First-principles data

crystal & case & functional & remark & result \\
\hline
hexagonal AlN (P63mc) with Sn substituting for 6.25% of the Al atoms (3.0×10²¹ cm⁻³) & neutral dopants in a periodic supercell, undoped r2SCAN lattice parameters, without SOC & LAK on r2SCAN geometries & not checked against measurements; the conduction band edge is ill-defined & shift on doping of the lowest level into which the conduction band edge splits (majority spin) -2.109 eV; spectral weight of the lowest level into which the conduction band edge splits (majority spin) 40 %; shift on doping of the second-lowest level into which the conduction band edge splits (majority spin) 0.296 eV; spectral weight of the second-lowest level into which the conduction band edge splits (majority spin) 47 % \\
cubic SrTiO3 (Pm-3m) with Sb on 12.5% of the Ti sites (2.1×10²¹ cm⁻³) & periodic array of neutral dopants, at the undoped r2SCAN lattice, no spin-orbit coupling & HSE06 on r2SCAN geometries & not checked against measurements; forms that distort the whole host were lower & shift on doping of the lowest level into which the conduction band edge splits 0.104 eV; spectral weight of the lowest level into which the conduction band edge splits 69 %; shift on doping of the second-lowest level into which the conduction band edge splits 0.606 eV; spectral weight of the second-lowest level into which the conduction band edge splits 23 % \\